With ωB97M-V//PBE0-D3(BJ), we obtain for the gas-phase reaction SnCl4(SMe2) → SnCl4 + Me2S (remark: not checked against measurements) a bond dissociation enthalpy at 298 K of 46.2 kJ/mol, a Gibbs energy of reaction at 298 K and 1 bar of 1 kJ/mol, a Gibbs energy of reaction at 500 K and 1 bar of -31 kJ/mol and a Gibbs energy of reaction at 700 K and 1 bar of -62 kJ/mol. With HSE06, we obtain for vacant O site near the boundary between non-crystalline Al2O3 and non-crystalline In3GaZn2O8 (0.4 Å into the amorphous Al2O3 from interface 2, at a site bonded to 2 Al + 2 Zn) (remark: one site in one model; a metastable level; this method missed its lab check; includes rebonding) a vertical level above valence band of amorphous In3GaZn2O8 (charge 0 to +1) of 0.17 eV, a relaxation energy after the vertical transition (charge 0 to +1) of 2.05 eV and a mass-weighted displacement ΔQ between the charge states (+1/0) of 13.5 amu^½ Å.